mBEEF gives Ga5AlPNAs4 (Cm) (remark: doubtful: it includes the strain energy of another functional's geometry) an energy relative to the composition-weighted average of Ga5AlN2As4 and Ga5AlP2As4 in their Cm forms of 23.17 meV/atom.
revTPSS gives the (11-20) surface of CsTlO2 (R-3m) (7.1 Å film) an electron affinity of 2.2 eV.
PBEsol+D3(BJ) gives substitutional Bi on the Te site (BiTe) (6-fold site) in a sheet of ordered As2S1.5Te1.5 (site fraction 1/6) (remark: doubtful) a M_tot per cell of 0.319 Bohr magnetons and a maximum site-projected spin moment of 0.048 Bohr magnetons.
HSE06 predicts that the (110) surface of Ag3Cu7 (P4mm) (3.9 Å film) (remark: doubtful: it includes the strain energy of another functional's geometry) has a surface energy per unit area of 1.1 J/m2.
HSE06 predicts that substitutional P on the Se site (PSe) (next to 6 Sn) in Sn2GeSeTe2 (P3m1, No. 156) (site fraction 1/6) has a theoretical width of the largest electronic gap close to E_F of 0.363 eV and a theoretical ε(lowest unoccupied) − ε(highest occupied) of 0.000 eV.
r2SCAN gives Rh3Cu4 (I4/mmm, No. 139) a DOS within ~0.2 eV of E_F of 0.933 states/eV per atom.
r2SCAN gives AgPt3AlGa (Pmc21) a density of 14.44 g/cm^3, a mean NN distance of 2.590 Å, a cell length a of 2.831 Å, a lattice constant b of 9.319 Å, a c-axis length of 6.886 Å and an average distance from Ag to its 12 nearest neighbors of 2.840 Å.
vdW-DF3-opt1 predicts that the (010) surface plane of Ag2HgSiS3Te (Cm, No. 8) (4.0 Å slab) has an electron affinity of 4.1 eV.
HSE06 predicts that the (001) surface plane of La2PtPd2 (Immm, No. 71) (4.0 Å slab) has a work function of 2.4 eV.
PBEsol gives substitutional Al on the Pt site (AlPt) in BaPtZnIn (R3m, No. 160) (site fraction 1/8) an energy of substitution of 1.3 eV.
LDA gives Fe4Ir4Mn4AlGa3 (P-43m, No. 215) a total magnetic moment per atom of 0.7 μB per atom.
PET-OMAD-S (machine-learned potential) predicts that a neutral Ga vacancy (VGa) (site 3 of 5) in Ba2CuGa7 (P4mm, No. 99) (30 atoms per supercell, pure elements as reference) has a formation energy E_f of 1.2 eV.
PET-OMat-S (machine-learned potential) gives Co3Ru3Ge2Si (P-62m) a formation energy from the elements of -0.1 eV/atom.
rev-vdW-DF2 gives Hf6CuZn5 (Immm, No. 71) a theoretical band gap of 0.0 eV.
WC predicts that BaCuBi (I41md) has a DOS within ~0.2 eV of E_F of 0.115 states/eV per atom.
r2SCAN+D3(BJ) predicts that a freestanding sheet of SrThBr6 (Pmma, No. 51) (2-layer) has a VBM depth below vacuum of 7.0 eV.
r2SCAN gives Nb4MnFe5Al2 (Amm2, No. 38) a total magnetic moment per atom of 0.8 μB per atom.
rMS-RPBEl gives the (100) surface plane of Ba3AuAg3 (C2/m, No. 12) (11.2 Å slab) (remark: doubtful: it includes the strain energy of another functional's geometry) a surface energy per unit area of 0.4 J/m2.
vdW-DF2 gives the (100) surface plane of NbW2Mo8 (C2/m, No. 12) (11.2 Å slab) (remark: doubtful: it includes the strain energy of another functional's geometry) a surface energy per unit area of 2.9 J/m2.
PET-OMAD-S (machine-learned potential) gives substitutional As on the Se site (AsSe) (site 3 of 3) in MgCd3Se3Te (P3m1, No. 156) (site fraction 1/12) an energy of substitution of 1.6 eV.
HSE06+D3(BJ) predicts that a sheet of InSb2Te4 (R-3m) (2 layers) has a theoretical band gap of 0.0 eV.
HSE06 predicts that a neutral P vacancy (VP) (site 1 of 2) in In8P5As2Sb (Amm2, No. 38) (32 atoms per supercell, pure elements as reference) (remark: doubtful: it includes the strain energy of another functional's geometry) has a formation energy E_f of 3.1 eV.
DD-r2SCANH predicts that substitutional In on the Ga site (InGa) (site 2 of 2) in Sc3Ga2Al3N8 (P3m1, No. 156) (site fraction 1/6) has a theoretical width of the largest electronic gap close to E_F of 4.059 eV and a theoretical ε(lowest unoccupied) − ε(highest occupied) of 4.059 eV.
r2SCANh predicts that Ba substituting for Cs in Cs2AuH5 (I4mm) (1 in 8) (remark: doubtful: a missing or small moment may come from starting with too little spin, or none) has a M_tot per cell of 0.000 Bohr magnetons and a maximum site-projected spin moment of 0.000 Bohr magnetons.